Si2As2O in Cmc21 was studied in GGA-PBEsol, where its heat of formation equals -0.69 eV atom⁻¹.
Zn2MgN2 in P-3m1 was studied in LDA, where its calculated minimum direct band gap equals 0.368 eV.
Within rVV10, germanium on the sulfur site in 2H-TaS2 (site fraction 1/16) is found to have an average DOS within approximately ±0.4 eV of the Fermi level of 0.631 states/eV per atom.
Within r2SCAN+D3(BJ), a 2D form of CuSO4 in P21/m (thickness 1 layer) (remark: not the ground state) is found to have a mean distance to the closest neighbouring atom of 1.565 Å, a vertical distance between the top and bottom atoms of 2.982 Å, a lattice constant a of 4.721 Å and a unit cell dimension b of 6.712 Å.
Within GAM, MgPd7Te2 in Fmmm is found to have an average DOS within approximately ±0.4 eV of the Fermi level of 0.470 states/eV per atom.
Within SOGGA, Zn2HfMg in Fm-3m is found to have an average DOS within approximately ±0.2 eV of the Fermi level of 0.291 states/eV per atom and a mean Fermi speed of 5.859 10⁵ m/s.
Within r2SCAN+rVV10, gallium on the palladium site (site 2 of 2) in Pd2P2O7 in C2/c (site fraction 1/8) (remark: doubtful: it includes the strain energy of another functional's geometry) is found to have an energy of substitution of -2.58 eV.
RaAs2O6 in P-31m was studied in GGA-PBEsol, where its cell volume per atom equals 14.0 Å3/atom.
A (001) slab of CuAg6Au5 in Immm (12.0 Å thick film) was studied in HSE (remark: doubtful: it includes the strain energy of another functional's geometry), where its surface energy equals 0.87 J/m².
A (001)-cut slab of CuBaSe2 (approximately 9 Å thick, indexed in the ordered unit cell, with Te on the outermost Se sites) was studied in r²SCAN, where its average DOS within approximately ±0.2 eV of the Fermi level equals 0.346 states/eV per atom.
Within HSE, the (11-20) surface of Al4P2AsSb in P3m1 (6.0 Å film) is found to have a surface energy of 0.71 J/m².
Within r2SCAN+D4, AlCdSbSe in R3m is found to have a me* of 0.13 m_0.